DFT results

We ran r2SCAN on L12 Fe$_3$Ni (remark: doubtful) and found that its alloy formation energy referenced to the Fm-3m phases of nickel and iron is -544.9 meV per atom.

We ran WC on L10 FeNi in P4/mmm (remark: doubtful: it includes the strain energy of another functional's geometry) and found that its alloy formation energy referenced to the Fm-3m phases of nickel and iron is -82.66 meV per atom.